CaZn₂Ga (Amm2), (102)-oriented surface by r2SCAN meta-GGA -> surface energy 0.98 J/m2
AlTaO₄ (Cmmm) by the study of doping limits (r2SCAN, against HSE06's band edges) -> n-type doping limit below the conduction-band bottom -0.32 eV, p-type doping limit above the valence-band top 1.72 eV, lower doping limit -0.32 eV
Dy3Sb2Te (Immm) by r2SCAN+rVV10 -> formation energy -1.49 eV/atom
Cu₈Ag (I4/mmm) by r2SCAN meta-GGA -> density 9.39 g/cm³, energy above competing phases 52 meV/atom, cohesive energy 3.73 eV/atom
CdZnSi₂P₄ (I4̄), substitutional Ag on the Cd site (Ag_Cd) by the study of a defect (r2SCAN, against HSE06's band edges) -> defect's formation energy in mid-gap, under the growth that favours it 0.26 eV
CaMn₄O₈ (P1̄), (011)-oriented surface by r2SCAN meta-GGA -> adsorption energy of H2O on a metal or metalloid ion -1.01 eV, adsorption energy of NH3 on a metal or metalloid ion -0.97 eV, adsorption energy of H2O on a metal or metalloid ion less that of NH3 -0.05 eV
Ca₃InO (Pm3̄m), (100)-oriented surface by r2SCAN meta-GGA (remark: on the Ca2O side of (100), N next to Ca, H to O) -> energy of NH3's fragments side by side in r2SCAN -0.13 eV
ScMn₂Ga₅ (I4/mmm) by r2SCAN+rVV10 -> volume 15.3 Å³/atom
CaSc₂Au₃ (P4/mmm), (103)-oriented surface by r2SCAN meta-GGA -> work function 3.42 eV
Cs₂UF₇ (P2₁/c), (100)-oriented surface by the study of adsorption in HSE06+D4 (starting from r2SCAN+rVV10's structures) -> adsorption energy of CO by HSE06+D4 -0.17 eV
Hf₂ZrGaN (Cmcm) by r2SCAN+rVV10 -> magnetic moment 0.00 μB/atom
Th₂Zr₂N₃ (C2/m) by r2SCAN meta-GGA -> volume 17.1 Å³/atom
HoAgTe₂ (P4̄2₁m) by HSE06 hybrid DFT (remark: 4f moments left out) -> magnetic moment 0.00 μB/atom
In₃₁RuTe₁₆S₃₂ (Cm) by r2SCAN+rVV10 -> shear modulus 13 GPa, Young's modulus 32 GPa
Pt₃Sn₂Sb₄ (Pm) by DFT (PBEsol) -> density 10.39 g/cm³, energy above competing phases 15 meV/atom, states at Fermi level 0.28 per eV per atom
Pd₂ZrSn (Fm3̄m), (110)-oriented surface by r2SCAN meta-GGA -> surface energy 1.39 J/m2
Zn4Al (R-3m) by r2SCAN meta-GGA -> formation energy 0.03 eV/atom
anti-K2NiF4-type Ca₄Sb₂O, (110)-oriented surface, slab: large by the study of adsorption in HSE06+D4 (starting from r2SCAN+rVV10's structures) (remark: at this coverage) -> adsorption energy of H by HSE06+D4 0.67 eV
MgTeO₄ (P2₁/c) by r2SCANh -> formation energy -1.77 eV/atom
Pb₂BiAsTe₂ (C2/c), (101̄)-oriented surface by r2SCAN+rVV10 -> surface energy 0.38 J/m2
CuTiO₃ (P2₁/c) by r2SCAN meta-GGA -> density 4.90 g/cm³, energy above competing phases 92 meV/atom, cohesive energy 5.63 eV/atom
MgZn₂As₂ (P3̄m1) by HSE06+D3 -> calculated band gap 0.76 eV
Sr₇MgAl₁₂O₂₄Se₂ (R3m) by r2SCAN meta-GGA -> volume 17.0 Å³/atom
ScGaO₃ (C2/m) by r2SCAN meta-GGA -> magnetic moment 0.00 μB/atom